| Formula | Symmetry | Functional | Energy of mixing from MnCoPtNi and WCoPtNi in the Pmmm structure [meV/atom] | Poisson's ratio (Hill average) | Longitudinal speed of sound in a polycrystal [km/s] | Transverse speed of sound in a polycrystal [km/s] | Elastic Debye temperature [K] |
|---|---|---|---|---|---|---|---|
| Ni₃Pt₃Co₃WMn₂ | P1̄ | DFT (PBEsol) | -40.20 | 0.274 | 5.410 | 3.019 | 434.0 |